Simulation summary

Within DFT-LDA, the (11-20) surface of Hg2Zn2Se2TeS in R3m (10.7 Å film) (remark: doubtful: it includes the strain energy of another functional's geometry) is found to have a γ_surf of 0.22 J/m2.

Within r²SCAN, a (010)-oriented surface of orthorhombic NbWMo in Fmm2 (6.8 Å film) is found to have a γ_surf of 3.06 J/m2.